Calculated properties

formula & space group & method & optical absorption threshold at 10 per micron [eV] & reflectance (589 nm) [%] & index of refraction n for 589 nm light & extinction coefficient k at 589 nm & index of refraction n for 193 nm light & extinction coefficient k at 193 nm \\
\hline
AuTlThSe3 & Cmcm, #63 & HSE06 hybrid DFT & 2.877 & 27.52 & 3.207 & 0.000 & 1.807 & 1.611 \\
GaInSe2 & P4_2/m, #84 & DFT-LDA & 1.436 & 31.74 & 3.418 & 0.715 & 1.421 & 1.898 \\